At the B2GP-PLYP-D3(BJ)//ωB97X-D3(BJ) level, the gas-phase DI process e⁻ + CH₂=CHCN → 2e⁻ + CH₂CCN⁺ + H (parent molecule: acrylonitrile) (remark: this method's mean absolute error is over its lab check's limit) shows a minimum energy thermochemically required for the reaction at 0 K of 13.67 eV. At the CCSD(T)//ωB97X-D3(BJ) level, the ionizing collision of an electron with a free SnH₃Br molecule producing SnH₂Br + H⁺ + 2e (remark: not checked against measurements) shows a minimum energy thermochemically required for the reaction at 0 K of 16.75 eV. According to B2GP-PLYP-D3(BJ)//ωB97X-D3(BJ), the gas-phase dissociative ionization e⁻ + BCl3(py) → BCl3⁺ + pyridine + 2 e⁻ (py: pyridine) (remark: not checked against measurements) has a minimum energy thermochemically required for the reaction at 0 K of 12.55 eV. At the ωB97M-V//ωB97X-D3(BJ) level, the ionizing collision of an electron with a free SnH₂(OH)₂ molecule producing SnH(OH)₂ + H⁺ + 2e (remark: not checked against measurements) shows a minimum energy thermochemically required for the reaction at 0 K of 16.53 eV. At the B2GP-PLYP-D3(BJ)//ωB97X-D3(BJ) level, the dipolar dissociation (DD) channel e⁻ + SnBr₂I → I⁻ + [SnBr₂]⁺ + e⁻ (gas phase) (remark: not checked against measurements) shows a minimum energy thermochemically required for the reaction at 0 K of 7.44 eV. At the r²SCAN-D4//ωB97X-D3(BJ) level, the gas-phase dissociative electron attachment e⁻ + TiCp(OH) → TiCp⁻ + OH (remark: not checked against measurements; a ground state's spin is unsure; an electronic state is unsure) shows a minimum energy thermochemically required for the reaction at 0 K of 5.08 eV. According to B2GP-PLYP-D3(BJ)//ωB97X-D3(BJ), the gas-phase dissociative ionization e⁻ + ZrCl4(AsH3) → ZrCl3(AsH3) + Cl⁺ + 2 e⁻ (remark: not checked against measurements) has a minimum energy thermochemically required for the reaction at 0 K of 17.69 eV. At the r²SCAN-D4//ωB97X-D3(BJ) level, the gas-phase dissociative ionization e⁻ + TaO2(OH) → TaO2 + OH⁺ + 2 e⁻ (remark: not checked against measurements) shows a minimum energy thermochemically required for the reaction at 0 K of 17.85 eV. According to CCSD(T)//ωB97X-D3(BJ), the gas-phase dissociative electron attachment e⁻ + GeMeBr2 → GeBr2 + CH3⁻ (remark: not checked against measurements) has a minimum energy thermochemically required for the reaction at 0 K of 1.25 eV. According to ωB97M-V//ωB97X-D3(BJ), the gas-phase ion-pair formation e⁻ + CH2FCF3 → CH2FCF2⁺ + F⁻ + e⁻ (parent molecule: 1,1,1,2-tetrafluoroethane) (remark: not checked against measurements) has a minimum energy thermochemically required for the reaction at 0 K of 10.25 eV. According to CCSD(T)//ωB97X-D3(BJ), the ionizing collision of an electron with a free RuF₃Cl molecule producing RuF₂Cl + F⁺ + 2e (remark: not checked against measurements; some of this molecule's thresholds have a large triples correction; a ground state's spin is unsure) has a minimum energy thermochemically required for the reaction at 0 K of 20.49 eV. According to ωB97M-V//ωB97X-D3(BJ), the gas-phase dissociative electron attachment e⁻ + Si(tBu)F2 → Si(tBu)F + F⁻ (remark: not checked against measurements) has a minimum energy thermochemically required for the reaction at 0 K of 1.75 eV. According to r²SCAN-D4//ωB97X-D3(BJ), the ionizing collision of an electron with a free ZrHF₃ molecule producing ZrHF₂ + F⁺ + 2e (remark: not checked against measurements) has a minimum energy thermochemically required for the reaction at 0 K of 24.36 eV. At the PBE0-D3(BJ)//ωB97X-D3(BJ) level, the gas-phase ion-pair formation e⁻ + TiCl(OMe)3 → TiCl(OMe)2⁺ + OCH3⁻ + e⁻ (remark: not checked against measurements) shows a minimum energy thermochemically required for the reaction at 0 K of 9.81 eV. According to r²SCAN-D4//ωB97X-D3(BJ), the gas-phase dissociative ionization e⁻ + CoMe(CO)3 → Co(CO)3⁺ + CH3 + 2 e⁻ (remark: not checked against measurements; a ground state's spin is unsure) has a minimum energy thermochemically required for the reaction at 0 K of 9.49 eV. According to r²SCAN-D4//ωB97X-D3(BJ), the gas-phase dissociative ionization e⁻ + CrMe → Cr⁺ + CH3 + 2 e⁻ (remark: not checked against measurements) has a minimum energy thermochemically required for the reaction at 0 K of 9.19 eV. At the B2GP-PLYP-D3(BJ)//ωB97X-D3(BJ) level, the gas-phase dissociative electron attachment e⁻ + Me-amd → CH3NC(CH3)NCH2⁻ + H (parent molecule: the neutral radical of the N,N'-dimethylacetamidinato ligand) (remark: not checked against measurements) shows a minimum energy thermochemically required for the reaction at 0 K of 1.47 eV. At the CCSD(T)//ωB97X-D3(BJ) level, the gas-phase ion-pair formation e⁻ + AlH2(SiMe3) → AlH2⁻ + SiMe3⁺ + e⁻ (remark: not checked against measurements) shows a minimum energy thermochemically required for the reaction at 0 K of 8.09 eV. According to B2GP-PLYP-D3(BJ)//ωB97X-D3(BJ), the gas-phase dissociative ionization e⁻ + ZrOBr → ZrO⁺ + Br + 2 e⁻ (remark: not checked against measurements) has a minimum energy thermochemically required for the reaction at 0 K of 11.00 eV. According to PBE0-D3(BJ)//ωB97X-D3(BJ), the gas-phase electron-impact dissociative ionization e + H₂NO → HNO⁺ + H + 2e (remark: not checked against measurements) has a minimum energy thermochemically required for the reaction at 0 K of 12.95 eV. According to B2GP-PLYP-D3(BJ)//ωB97X-D3(BJ), the electron-attachment-induced fragmentation of vapor-phase SnClBr into SnCl⁻ and neutral Br (remark: not checked against measurements) has a minimum energy thermochemically required for the reaction at 0 K of 2.09 eV. At the ωB97M-V//ωB97X-D3(BJ) level, the gas-phase ion-pair formation e⁻ + CH2=C=O → CHCO⁺ + H⁻ + e⁻ (parent molecule: ketene) (remark: not checked against measurements) shows a minimum energy thermochemically required for the reaction at 0 K of 13.56 eV. According to CCSD(T)//ωB97X-D3(BJ), the electron-attachment-induced fragmentation of vapor-phase HOI into IO⁻ and neutral H (remark: not checked against measurements) has a minimum energy thermochemically required for the reaction at 0 K of 1.76 eV. At the PBE0-D3(BJ)//ωB97X-D3(BJ) level, the gas-phase dissociative electron attachment e⁻ + GaMe2F → GaMeF⁻ + CH3 (remark: not checked against measurements) shows a minimum energy thermochemically required for the reaction at 0 K of 1.57 eV. At the PBE0-D3(BJ)//ωB97X-D3(BJ) level, the gas-phase ion-pair formation e⁻ + InBrI → InI⁺ + Br⁻ + e⁻ (remark: not checked against measurements) shows a minimum energy thermochemically required for the reaction at 0 K of 7.08 eV. At the ωB97M-V//ωB97X-D3(BJ) level, the gas-phase dissociative ionization e⁻ + SiH3(CH2SiMe3) → SiH3 + CH2SiMe3⁺ (rearranged) + 2 e⁻ (remark: not checked against measurements) shows a minimum energy thermochemically required for the reaction at 0 K of 10.16 eV. At the ωB97M-V//ωB97X-D3(BJ) level, the gas-phase ion-pair formation e⁻ + Al(O)Me → AlMe⁺ + O⁻ + e⁻ (remark: not checked against measurements) shows a minimum energy thermochemically required for the reaction at 0 K of 11.40 eV. According to B2GP-PLYP-D3(BJ)//ωB97X-D3(BJ), electron-impact ion-pair formation from gas-phase Pt(O₂CH) giving Pt⁺ + O₂CH⁻ (remark: not checked against measurements; includes a large, rough spin-orbit shift) has a minimum energy thermochemically required for the reaction at 0 K of 8.45 eV. At the r²SCAN-D4//ωB97X-D3(BJ) level, SnH₃⁻ formation through loss of neutral NCO in DEA to gaseous SnH₃(NCO) (remark: not checked against measurements) shows a minimum energy thermochemically required for the reaction at 0 K of 1.88 eV. According to ωB97M-V//ωB97X-D3(BJ), gas-phase Co(OAc)⁺ production via e⁻ + Co(OAc)₂ → Co(OAc)⁺ + OAc + 2e⁻ (remark: not checked against measurements) has a minimum energy thermochemically required for the reaction at 0 K of 12.18 eV. At the PBE0-D3(BJ)//ωB97X-D3(BJ) level, the gas-phase dissociative electron attachment e⁻ + SiMe3(OH) → SiMe3⁻ + OH (remark: not checked against measurements) shows a minimum energy thermochemically required for the reaction at 0 K of 4.63 eV. At the CCSD(T)//ωB97X-D3(BJ) level, the gas-phase dissociative ionization e⁻ + RhCl2(OH) → RhCl2 + OH⁺ + 2 e⁻ (remark: not checked against measurements; a large triples correction; a ground state's spin is unsure) shows a minimum energy thermochemically required for the reaction at 0 K of 15.23 eV.